Computed values

[scalar-relativistic Hartree-Fock] two-atom system of uncharged C and Al in free space, lowest-energy state found, classical scattering from the repulsive branch, as a function of c.m. collision energy (remark: not checked against measurements): σ_m at 100 eV = 1.80 Å², σ_m at 300 eV = 0.875 Å², σ_m at 1000 eV = 0.360 Å², σ_m at 3000 eV = 0.126 Å²
[ωB97M-V//r²SCAN+rVV10] amorphous TiO2 (4.1 OH/nm²) after the reaction Mo(CO)6 → Mo(CO)5* + CO, reaction Mo(CO)5* + H2 → Mo(CO)4(H2)* + CO, slab cell with a surface area of 1.46 nm² (remark: not checked against measurements; one patch of a glass that a learned potential made; the ligand could probably leave far faster unaided): activation energy from the adsorbed state = 0.97 eV, E_TS − E(separated reactants) = 0.89 eV